Compound; Space group; System; Method; Remark; Result
MnB2MoO6; R-3, no. 148; tantalum replacing molybdenum, 1 out of 4; GGA-PBEsol; -; "lattice constant a 4.739 Å; lattice constant c 15.03 Å; mean distance from the doped site to its 6 nearest neighbours 1.995 Å; change in volume per atom 1.192 %"
TiO2; -; film, in (101) orientation,, ~10 Å thick; GGA-PBEsol; -; "lattice constant a 4.594 Å; lattice constant b 5.455 Å; mean distance to the nearest neighbour 1.841 Å; height between the outermost atoms 8.882 Å"
LiCu3In2; P-3m1; Ag substituting for Cu (site 1 of 4), 16.7% Ag; GGA-PBE; -; density of states within about 0.4 eV of the Fermi level 0.381 states/eV per atom
SnGe2Se2Te; P3m1, no. 156; phosphorus replacing selenium (6-fold site), 12.5% P substitution; GGA-PBE; -; "lattice constant a 4.089 Å; lattice constant c 10.78 Å; mean distance from the doped site to its 6 nearest neighbours 2.833 Å; change in volume per atom -2.119 %"
CdZn2O3(100) surface; Cmc2_1, no. 36; thickness t = 5.1 Å; GGA-PBE; -; electron affinity 4.88 eV
ZrHf3Se8; P2/m, no. 10; phosphorus replacing selenium (site 2 of 4), 1 out of 16; r²SCAN+rVV10; doubtful: it includes the strain energy of another functional's geometry; substitution energy 2.18 eV
SnLiSb(100) surface; Cmc2_1, no. 36; thickness t = 6.4 Å; GGA-PBE; -; electron affinity 3.46 eV
ZnCd3O4; P-43m; neutral Zn vacancy, 32-atom cell, from the pure elements; PBE+D3(BJ); doubtful: it includes the strain energy of another functional's geometry; defect formation energy 6.27 eV
AlTi3N4; P3m1, no. 156; neutral lithium interstitial defect, 32-atom supercell, elemental reference states; GGA-PBE; doubtful: it includes the strain energy of another functional's geometry; defect formation energy 1.43 eV
IrTiSi2(001) surface; P2_1/m, no. 11; thickness t = 6.0 Å; r²SCAN; -; calculated band gap 0.00 eV
Nb3Te4(0001) surface; P6_3/m, no. 176; thickness t = 5.4 Å; GGA-PBEsol; -; density of states within about 0.2 eV of the Fermi level 0.641 states/eV per atom
Cu2Ni(100) surface; C2/m, no. 12; thickness t = 15.2 Å; LDA; doubtful: it includes the strain energy of another functional's geometry; surface energy 2.93 J/m²
CdMg5O6; C2/m, no. 12; neutral oxygen vacancy defect (next to 6 Mg), 36-atom supercell, elemental reference states; RPBE; doubtful: it includes the strain energy of another functional's geometry; defect formation energy 6.37 eV
Pt4SSe3Te4; P3m1, no. 156; neutral selenium self-interstitial, 36 atoms/cell; LDA; -; density of states within about 0.4 eV of the Fermi level 0.361 states/eV per atom
cristobalite-type BPO4; I-4; neutral B vacancy, 30-atom cell; r²SCAN; -; "mean outward shift of the defect site's first shell of neighbours 0.111 Å; largest shift of a host atom 0.193 Å"
ZrHfS2Te2; Pm, no. 6; -; PBE+D3(BJ); -; energy of formation -1.27 eV per atom
NiCoB2(010) surface; Amm2, no. 38; thickness t = 4.3 Å; GGA-PBEsol; -; work function 4.92 eV
GeSi5N8; Pm, no. 6; aluminum replacing silicon (site 3 of 5), 1 out of 10; GGA-PBEsol; -; "lattice constant a 7.711 Å; lattice constant b 2.947 Å; lattice constant c 7.774 Å; mean distance from the doped site to its 4 nearest neighbours 1.843 Å; change in volume per atom 1.642 %"
VTiO4(010) surface; Cmmm, no. 65; thickness t = 6.6 Å; GGA-PBE; -; ionization potential 5.31 eV
Ga7P6As; Cm, no. 8; aluminum replacing gallium (site 2 of 4), 1 out of 14; HSE06@PBE; -; "calculated widest gap near the Fermi level 2.139 eV; calculated gap between filled and empty levels 2.139 eV"
MoWGeSi3; Cm, no. 8; -; SCAN; -; density of states within about 0.4 eV of the Fermi level 0.107 states/eV per atom
Al2InSc2N5(100) surface; C2/m, no. 12; thickness t = 17.6 Å; GGA-PBEsol; -; electron affinity 3.50 eV
AlSb; F-43m; (110) surface, 13.1 Å film; PBEsol+D3; doubtful: it includes the strain energy of another functional's geometry; surface energy 0.74 J/m²
ZnCd2S2Se(100) surface; Imm2, no. 44; thickness t = 8.1 Å; HSE; -; electron affinity 3.73 eV
GeSi3; C2/m, no. 12; phosphorus replacing germanium, 25% P substitution; AM05; -; "calculated widest gap near the Fermi level 0.244 eV; calculated gap between filled and empty levels 0.000 eV"
Cd3F2Br4; I4/mmm; -; GGA-PBEsol; -; volume 29.5 Å³ per atom
Be3ZnO4; Amm2; (010) surface, 17.0 Å film; GGA-PBE; -; "mean distance to the nearest neighbour 1.670 Å; distance between the film's outermost nuclei 15.77 Å; shortest distance between two atoms 1.566 Å"
Ge3Si3N8; Imm2, no. 44; gallium replacing germanium (6-fold site), 1 out of 6; GGA-PBE; doubtful; "net spin moment of the cell 0.124 μB; largest spin moment on one atom 0.018 μB"
WMoTe4; Pmma; sheet, 3 layers; rev-vdW-DF2; -; "mean distance to the nearest neighbour 2.732 Å; height between the outermost atoms 17.72 Å; mean spacing of the layers 7.042 Å"
CdZnSSe; P3m1; -; Stillinger-Weber (force field); -; volume 23.8 Å³ per atom
SrCa3(111) surface; Pm-3m, no. 221; thickness t = 12.9 Å; r²SCAN; -; surface energy 0.46 J/m²
Mg3ZnSe4; R-3m; neutral Zn vacancy, 32-atom cell; GGA-PBEsol; doubtful; "net spin moment of the cell 0.211 μB; largest spin moment on one atom 0.020 μB"